Computed values

[r²SCAN+rVV10] LaYNi2Ge4 (Amm2), (110) surface, 7.4 Å film: vacuum work function = 3.9 eV
[PBEsol] ZnSn4(001) (Ccce), slab thickness = 9.8 Å: vacuum work function = 4.2 eV
[SCAN+rVV10] ordered Zr0.5Ti0.5N(001) (I41/amd), slab thickness = 10.9 Å: vacuum work function = 2.4 eV
[r²SCAN+rVV10] Fe4Pd3Ni (C2/m), (010) surface, 6.8 Å film: vacuum work function = 4.3 eV